First-principles data

a cation-ordered rock-salt Li3NbO4(100)/cubic Si(100) stack was studied in r²SCAN+rVV10, where its shortest distance across equals 1.70 Å and its interface dipole equals -1.85 eV.

an α-BiNbO4(110)/cubic C(111) stack was studied in r²SCAN+rVV10, where its shortest distance across equals 1.39 Å.

Within r²SCAN+rVV10, a fcc Ag(110)/tetragonal AlInAs2(100) [zincblende (110)] stack is found to have a shortest distance across of 2.58 Å and an interface dipole of -0.587 eV.

Within r²SCAN+rVV10, Im-3m Li(100) on Cmcm Pd3Te2(010) is found to have a shortest distance across of 2.38 Å.

a fcc Al(111)/rhombohedral BaGeF6(11-20) stack was studied in r²SCAN+rVV10, where its shortest distance across equals 2.80 Å and its interface dipole equals 0.122 eV.

a fcc Au(100)/spinel ZnCr2O4(100) stack was studied in r²SCAN+rVV10, where its shortest distance across equals 2.28 Å.

Within r²SCAN+rVV10, a hexagonal Zr3Al3C5(0001)/orthorhombic SrZnO2(001) stack is found to have a shortest distance across of 1.78 Å and an interface dipole of -0.601 eV.

Fm-3m TiN(100) on I4/mmm Pr2O2Te(103) was studied in r²SCAN+rVV10, where its shortest distance across equals 2.02 Å and its interface dipole equals -0.0893 eV.

Within r²SCAN+rVV10, a B2 ErMg(111)/fcc Au(111) stack is found to have a shortest distance across of 2.55 Å.

P6/mmm YB2(10-10) on R-3m RbTbSe2(10-14) was studied in r²SCAN+rVV10, where its shortest distance across equals 1.96 Å and its interface dipole equals 1.61 eV.

Within r²SCAN+rVV10, a fcc Th(111)/cubic SiC2N4(111) stack is found to have a shortest distance across of 2.49 Å.

a hexagonal NbSe2(0001)/half-Heusler YNiSb(110) stack was studied in r²SCAN+rVV10, where its shortest distance across equals 2.56 Å and its interface dipole equals 2.10 eV.

a tetragonal TaP(001)/orthorhombic Ag3AsS4(110) stack was studied in r²SCAN+rVV10, where its shortest distance across equals 2.32 Å and its interface dipole equals -1.02 eV.

an orthorhombic YGe(001)/rhombohedral Sb2Te3(0001) stack was studied in r²SCAN+rVV10, where its shortest distance across equals 2.70 Å and its interface dipole equals -0.959 eV.

a fcc Au(110)/1:2 ordered perovskite Ba3MgNb2O9(11-20) stack, coincidence cell 3 was studied in r²SCAN+rVV10, where its shortest distance across equals 2.11 Å and its interface dipole equals 0.768 eV.

Within r²SCAN+rVV10, Pm-3m YbHg(100) on I41/a CaWO4(001) is found to have a shortest distance across of 2.25 Å and an interface dipole of -0.219 eV.

a cubic TiN(100)/c-BN(110) stack was studied in r²SCAN+rVV10, where its shortest distance across equals 2.63 Å and its interface dipole equals -1.03 eV.

Within r²SCAN+rVV10, a CrB-type TaB(010)/tetragonal BaTiO3(100) stack is found to have a shortest distance across of 2.03 Å and an interface dipole of 0.256 eV.

Pm-3m YPd3(111) on P63/mmc ScAl3C3(0001) was studied in r²SCAN+rVV10, where its shortest distance across equals 2.45 Å and its interface dipole equals 2.01 eV.

Pnma TiSi(110) on P63/mmc WSe2(0001) was studied in r²SCAN+rVV10, where its shortest distance across equals 2.68 Å and its interface dipole equals -0.0885 eV.

a fcc Pb(111)/trigonal PtS2(0001) stack was studied in r²SCAN+rVV10, where its shortest distance across equals 3.33 Å and its interface dipole equals -1.54 eV.

Within r²SCAN+rVV10, I4/mmm TiGa3(001) on P4/nmm TmOI(001) is found to have a shortest distance across of 2.97 Å and an interface dipole of 1.00 eV.

a cubic LuRh2(110)/cubic La2Hf2O7(110) stack was studied in r²SCAN+rVV10, where its shortest distance across equals 2.10 Å and its interface dipole equals 1.20 eV.

a hexagonal NbN(10-10)/cubic SrO(100) stack was studied in r²SCAN+rVV10, where its shortest distance across equals 2.85 Å and its interface dipole equals 1.63 eV.